Calculated properties

Crystal; Symmetry; Method; Cohesive energy correction ΔE_coh from diffusion quantum Monte Carlo [eV atom⁻¹]
chalcopyrite BeSiP2; -; diffusion Monte Carlo on cohesion (with LDA's fixed nodes, against r2SCAN+rVV10); -0.27
Mg3SeO6; R-3; diffusion Monte Carlo on cohesion (with LDA's fixed nodes, against r2SCAN); -0.12
Be9B40; #1; diffusion Monte Carlo on cohesion (with LDA's fixed nodes, against r2SCAN); -0.26
beta-diboron trioxide; -; diffusion Monte Carlo on cohesion (with LDA's fixed nodes, against r2SCAN); -0.01
Be11C4N2; P-4m2; diffusion Monte Carlo on cohesion (with LDA's fixed nodes, against r2SCAN); -0.29
alpha-selenious anhydride; -; diffusion Monte Carlo on cohesion (with LDA's fixed nodes, against r2SCAN+rVV10); -0.25
Sc2SeS2; #71; diffusion Monte Carlo on cohesion (with LDA's fixed nodes, against r2SCAN+rVV10); -0.34
Na2Se2 (disodium diselenide); #194; diffusion Monte Carlo on cohesion (with LDA's fixed nodes, against r2SCAN); 0.06